Simulation summary

crystal  symmetry  case  theory  remark  result
FeSi-type RuSi  P213  Fe substituting for Ru, 25% Fe  DFT-PBE  -  a 4.674 angstrom; average distance from the dopant site to its 13 nearest neighbors 2.663 angstrom; volume change per atom -3.836 %
AsIn₂P  #115  neutral P-on-In antisite defect, 32-atom cell, chemical potentials of the pure elements  SevenNet-0 (machine-learned potential)  -  defect formation enthalpy ΔHf 1.12 eV
elpasolite cesium silver indium chloride  -  substitutional Se on the Cl site, with 16.7% selenium  SCAN  -  calculated widest gap in the density of states around EF 0.680 eV; calculated electronic gap between occupied and empty levels 0.000 eV
YTiSi  P4/nmm  neutral H interstitial, 24-atom cell  DFT-PBE  doubtful  cell spin magnetic moment 1.734 μ_B